First-principles data

## Mo(NMe2)4 adsorbed on amorphous SiO2 with 4.1 F per nm², adsorbed without dissociation, 0.69/nm²
r2SCAN+rVV10 results
remark: not checked against measurements; one small patch, and a learned potential made the glass; the surface is metastable, as it has a lower form; at best metastable, as a reacted form is lower in r2SCAN+rVV10
adsorption energy (negative if bound): -0.82 eV

## atomic H adsorbed on fluorinated α-Al2O3(0001), with 15.3 bridging F per nm², coverage 0.73 per nm²
ωB97M-V//r2SCAN+rVV10 results
remark: not checked against measurements
adsorption energy (negative if bound): 0.01 eV
adsorption energy (against half a free H2 molecule): 2.37 eV

## SiMe4 adsorbed on fluorinated monoclinic HfO2(001), with 7.6 bridging F per nm², adsorbed without dissociation, 0.95/nm²
RPBE-D3//r2SCAN+rVV10 results
remark: not checked against measurements; one of several forms of this termination; the surface is metastable, as it has a lower form
adsorption energy (negative if bound): -0.52 eV

## Sn(NMe2)4 adsorbed on Si(110), with one H on each top Si atom, adsorbed without dissociation, 0.80/nm²
r2SCAN+rVV10 results
remark: not checked against measurements
adsorption energy (negative if bound): -0.56 eV